Calculated properties

aqueous cleavage of the Si-O bond of Si(CH3)2-O in the ring Si(CH3)2O(SiH2O) (a cluster model of a low-k organosilicate) by F⁻, plus 3 explicit H2O, etchant conc. 1 M, proceeding associatively / DLPNO-CCSD(T)/CBS//B3LYP-D4 plus ωB97M-V/SMD solvation (remark: this method missed its lab check) / maximum Gibbs energy rise from the reactants or any minimum to a later transition state at 25 °C 39.2 kJ/mol / decadic logarithm of the Eyring–Polanyi rate per bond in s⁻¹ at 25 °C with etchant at 1 mol dm⁻³ 5.9
wurtzite Al0.75Sc0.25N with O on 6.25% of the anion sites and compensating vacancies on 2.08% of the cation sites, (0001) film at 0% biaxial strain, one quasi-random Al35Sc12N45O3 cell, uniform polarization reversal through the layered hexagonal structure / r²SCAN / c-axis spontaneous polarization, half the polarization change on switching 112.9 μC/cm²
interstitial C at the (114)[1-10] symmetric tilt grain boundary in C11b WSi2, solute concentration at the boundary of 1 atom/0.82 nm² / GGA-PBEsol (remark: not checked against measurements) / Rice-Wang strengthening energy per solute atom (positive = strengthening, negative = embrittling), solute in its most stable site on either fracture surface -1.91 eV
a Si dangling bond (backed by two O and one Ge) near the interface of SiO2 on Ge(001), 1.1 Å into the amorphous SiO2 from interface 2, total charge 0, reaction: Si• + HCl → Si-Cl + H / HISS (remark: one path at one site in one model; not checked against measurements) / energy barrier from the initial state to the transition state 0.26 eV